DFT results

diamond cubic Si, Re at an interstitial site, charge 0, spin 1/2, about D2 symmetry, nucleus: Si with 4 Si at 2.35 to 2.36 Å, 4.5 Å from the atom with the most spin, mean of 4 alike, the higher in isotropic coupling's size of 2 such
functional: DD-PBE0 on HSE06 geometries
remark: sensitive to the k-mesh
Voronoi atomic spin population ρ: 0.007 electrons

a stack of MoSe2, WSe2 and MoSe2 (bottom to top) in AbA CaC AbA stacking, sites lettered from the bottom, anions in capitals, strained to a common lattice
functional: rev-vdW-DF2 with spin-orbit coupling
remark: not checked against measurements
calculated electronic band gap: 0.97 eV

the reaction CH2C(C)O* → CHC(C)O* + H* on Rh(211)
functional: r2SCAN+rVV10//rev-vdW-DF2
remark: not checked against measurements; the slab's lower magnetic state isn't used
surface reaction energy ΔE, each adsorbate in its own cell: 0.09 eV

clean InN(10-10) surface, reaction B(C2H5)3(g) → B(C2H5)2* + C2H5* (dissociative adsorption; B(C2H5)2 goes to the N atom and C2H5 to the In atom) at two bonded surface atoms (bare In and bare N), lateral cell area of 1.61 nm²
functional: rev-vdW-DF2//r2SCAN+rVV10
remark: not checked against measurements
ΔE_ads before reaction (negative if bound): -1.58 eV
reaction energy relative to the separated reactants: -2.59 eV